Au1 F6 Gd1 (R-3) was studied in GGA-PBEsol, where its Hill-averaged shear modulus GH equals 11.16 GPa, its VRH Young's modulus equals 21.61 GPa, its single-crystal elastic constant C11 equals 20.08 GPa, its single-crystal elastic constant C12 equals -9.92 GPa, its single-crystal elastic constant C13 equals 7.43 GPa and its single-crystal elastic constant C33 equals 28.80 GPa.
Cu1 Fr5 O2 Se1 (P4/mmm) (on the lattice of Fr5CuO2Po) was studied in HSE, where its calculated Eg (direct) equals 1.436 eV.
Within HSE, Sb1 Ti1 Y1 (P4/nmm) is found to have a lowest optical phonon frequency at Γ (imaginary shown as negative) of 90.70 cm⁻¹.
antiperovskite La3InN was studied in r²SCAN+SOC, where its D(E) averaged from about 0.4 eV below to about 0.4 eV above EF equals 0.491 states/eV per atom.